DFT results

| Crystal | Space group | Method | Remark | Mixing energy relative to Ga2AlSbAs2 and In2AlSbAs2 in the P3m1 structure [meV/atom] |
|---|---|---|---|---|
| InGa5Al3Sb3As6 | P31m | PBE+D3(BJ) | doubtful: it includes the strain energy of another functional's geometry | -5.867 |